Simulation summary

With HSE06, we obtain for BaAl2Te4 (I422) a computed energy gap of 2.24 eV.

With HSE06, we obtain for MnInF5 (Immm) a computed energy gap of 4.07 eV.

With HSE06, we obtain for Sc6NbO12 (R-3) a computed energy gap of 0.00 eV.

With r²SCAN, we obtain for LaPd2As2 (P4/nmm) a computed energy gap of 0.00 eV. When LaPd2As2 (ThCr2Si2 type, collapsed tetragonal, I4/mmm) is measured, the band gap is 0 eV (a metal, no gap).

With HSE06, we obtain for C4H14N2O6S2Zn (C2/c) a computed energy gap of 6.23 eV.

With r²SCAN+rVV10, we obtain for SrCaBi2 (P4/mmm) a computed energy gap of 0.00 eV.

Calculations on MnPt9Sn2 (P4/mmm) with r²SCAN yield a computed energy gap of 0.00 eV.

With HSE06, we obtain for Cs2RbAlAs2 (Ibam) a computed energy gap of 1.23 eV.